Simulation summary

Formula; System; Theory; Remark; Result
hydroxylated α-cristobalite SiO2(101) (4.9 OH/nm², single silanols); "etch step (*O)SiF3 + CF2(g) → SiF3-CF2-*O (CF2 inserting into the Si-O back bond; once the site has reacted with 2 HF), 1.63 nm² slab model"; r2SCAN+rVV10; -; "Si-C distance at the transition state (a bond that the reaction forms) 1.88 Å; O-C distance at the transition state (a bond that the reaction forms) 1.72 Å; scissile Si–O bond length in the transition structure 1.86 Å; lower bound on the magnitude of the TS imaginary frequency 222 cm-1"
interstitial O in amorphous InGaZnO4 of low density (5.24 g/cm³); -; HSE06 (relaxed in HSE06); "a learned potential made the glass; not checked against measurements, and a related check on crystals missed"; standard deviation over sites of the effective correlation energy U 0.37 eV